| formula | symmetry | method | remark | ΔE relative to Fm-3m [meV/atom] |
|---|---|---|---|---|
| Cu₂Ge | P-62m, hexagonal | r2SCAN+rVV10 | doubtful: it includes the strain energy of another functional's geometry | 27.72 |